ordered In0.5Ga0.5N in R3m
functional: r²SCAN
lowest q = 0 optical phonon frequency ν_opt (minus sign if imaginary): 64.13 cm^-1

YMnPb in P63/mmc, constrained to the ScMnPb lattice
functional: r²SCAN
lowest q = 0 optical phonon frequency ν_opt (minus sign if imaginary): 74.90 cm^-1

Cd2OS in P3m1
functional: DFT-LDA
lowest q = 0 optical phonon frequency ν_opt (minus sign if imaginary): 36.84 cm^-1

PbBrI in R-3m, biaxially strained by +2% in the (0001) plane, cell otherwise fixed
functional: DFT-LDA
lowest q = 0 optical phonon frequency ν_opt (minus sign if imaginary): 15.72 cm^-1

FeB in Cmcm, biaxial ε_∥ = -1.2%, (001) plane
functional: HSE
remark: doubtful
lowest q = 0 optical phonon frequency ν_opt (minus sign if imaginary): 215.4 cm^-1

ordered CaTe0.25Se0.75 in R-3m
functional: PET-MAD-S 1.6+D3(BJ) (machine-learned potential)
lowest q = 0 optical phonon frequency ν_opt (minus sign if imaginary): 69.49 cm^-1

LaSc3InN5 in Imm2
functional: PET-OMAD-S (machine-learned potential)
lowest q = 0 optical phonon frequency ν_opt (minus sign if imaginary): -67.13 cm^-1

ordered Mg0.5Zn0.5PbAs2 in I-4, under uniaxial strain of +2.4% in the [100] direction, other dimensions fixed
functional: GGA-PBEsol
lowest q = 0 optical phonon frequency ν_opt (minus sign if imaginary): 45.25 cm^-1